DFT results

* ZrTiNb2Si4 (Pmm2, orthorhombic): r2SCAN volume 16 Å³/atom
* Hg2BeTe3 (Imm2, orthorhombic): PBE volume 31 Å³/atom